DFT results

Within r²SCAN, Ti6Sn2As (titanium tin arsenide) (#189) is found to have a V/N of 18 Å3/atom. The neutral nitrogen vacancy (V_N) in La3Ir2B2N3 (#139) was studied in r²SCAN, where its total magnetic moment change ΔM upon vacancy formation equals 0.86 Bohr magnetons. In2SiS3 (#2) was studied in optB86b-vdW, where its ΔEf equals -0.5 eV/atom. SrBiO2(NO3) (#63) was studied in r²SCAN, where its ΔEf equals -1.5 eV/atom. Oxygen at an interstitial site (O_i) in MgB7 (magnesium boride) (#74) was studied in PBEsol, where its E_bind (single O interstitial) equals 3.84 eV, its change in cell volume induced by one extra oxygen atom equals 8.2 Å3 and its ΔM_tot of the cell on adding one O atom equals 0.00 Bohr magnetons. Ag2CdSnTe3S (Cm) was studied in HSE06 with spin-orbit coupling, where its difference between the minimum direct gap and the fundamental gap (HSE06+SOC) equals 0.02 eV. Within r²SCAN, the (121) surface of perovskite LuGaO3 (Pnma) is found to have an Ead (intact H2, r2SCAN) of -0.23 eV. Within r²SCAN, Zr7TiV16O56 (zirconium titanium vanadium oxide) (#148) is found to have a ΔEf of -2.9 eV/atom. Within DD-r2SCANH with spin-orbit coupling, GaBP2 (I-42d) is found to have an offset of the lowest direct gap above the band gap computed with DD-r²SCANH of 0.13 eV. Sc5TiN6 (scandium titanium nitride) (#12) was studied in r²SCAN, where its resistivity–mean free path product equals 21.7 10⁻¹⁶ Ω m², its ρ × λ (best axis) equals 19.4 10⁻¹⁶ Ω m², its highest ρλ among the transport axes equals 23.3 10⁻¹⁶ Ω m² and its degree of current spin polarization (negative when minority-spin dominated) equals 0.00 %. Within r2SCAN+rVV10, KLaTe2 (potassium lanthanum telluride) (#166) is found to have a net magnetic moment μ of 0.0 μB per atom. Within r²SCAN, Gd3InSi (gadolinium indium silicide) (#65) is found to have a mass density of 7.56 g/cm³, an energy relative to competing phases of 37 meV/atom, a cohesive energy of the solid of 4.45 eV/atom and a DOS at the Fermi level of 0.66 per eV per atom.